DFT results

monoclinic C1 F1 Sr1 in C2/m, monoclinic, -4.5% biaxial strain in (001), no Poisson relaxation / r²SCAN / energy relative to the unstrained cell 36.32 meV/atom / mean in-plane stress, positive in tension -7.727 GPa
tetragonal Al1 Cd4 Hf5 in P4/mmm, tetragonal, (001) biaxial strain, ε = +1.5% / GGA-PBEsol (remark: doubtful) / energy relative to the unstrained cell 3.089 meV/atom
orthorhombic Al1 B1 N2 in Pca21, orthorhombic, (001) biaxial strain, ε = +3% / PET-OMAD-S (machine-learned potential) / energy relative to the unstrained cell 22.96 meV/atom / mean in-plane stress, positive in tension 15.04 GPa
A15 V3Pt in Pm-3n, -2% biaxial strain in the (001) plane / MEAM (force field) / energy relative to the unstrained cell 11.82 meV/atom / mean in-plane stress, positive in tension -6.975 GPa
monoclinic ditellurium iodide in C2/m, monoclinic, applied [001]–[010] shear of +4.5% / r²SCAN+D3(BJ) / energy relative to the unstrained cell 3.126 meV/atom / shear stress 0.566 GPa
In2Al4As5Sb in P3m1, +0.5% biaxial strain in the (0001) plane / MACE-MPA-0+D3(BJ) (machine-learned potential) / energy relative to the unstrained cell 0.543 meV/atom / mean in-plane stress, positive in tension 0.671 GPa
trigonal Bi10 La6 Nb1 Ti1 in P-31m, trigonal, +1% biaxial strain in (0001), no Poisson relaxation / PET-OMAD-S (machine-learned potential) / energy relative to the unstrained cell 2.170 meV/atom / mean in-plane stress, positive in tension 1.168 GPa
cubic Co1 Rh3 in Pm-3m, cubic, +0.75% [110] uniaxial strain / SevenNet-l3i5 (machine-learned potential) / energy relative to the unstrained cell 0.634 meV/atom / uniaxial stress, positive in tension 1.990 GPa